compound & symmetry & theory & volume [Å3/atom] \\
\hline
AlGaN2Ti4 & P-6m2 & PET-OMat-S (machine-learned potential) & 13.2 \\
BiIrO4 & C2/c & DFT-r2SCAN & 12.4 \\
WAl2 & P6422 & EAM (force field) & 16.4 \\
Al7CdIr2Sr2 & P2/m & PET-MAD-S 1.6 (machine-learned potential) & 20.6 \\